At the HSE06 level, N incorporated on the O sublattice (N(O)) in m-zirconium oxide (charge 0, spin 1/2, on the O site with 3 Zr at a mean 2.09 Å, about C1 symmetry, nucleus: Zr with 6 O at 2.07 to 2.28 Å and 1 N at 2.12 Å, 2.12 Å from the atom with the most spin) (remark: this charge is never the stable one; the isotropic part is numerically unsure by about 3 MHz; the isotropic part lacks core polarization) shows a zirconium-91 principal hyperfine coupling (smallest in magnitude) of 9.71 MHz, a ⁹¹Zr principal hyperfine coupling constant of intermediate magnitude of 14.8 MHz and a largest-magnitude principal value of the ⁹¹Zr hyperfine tensor of 15.6 MHz.